Computed values

crystal & case & theory & remark & cation layer 7–8 spacing (numbering from the +P face) [Å] \\
\hline
free-standing Hf0.5Zr0.5O2 slab (parent phase: polar orthorhombic Pca21, orientation: (011), cation layers: 8) & polar c axis, alternating Hf and Zr planes, under -3% biaxial strain, clean surfaces & r²SCAN+rVV10 & not checked against measurements; it may have no barrier to the lower form; only metastable & 1.600 \\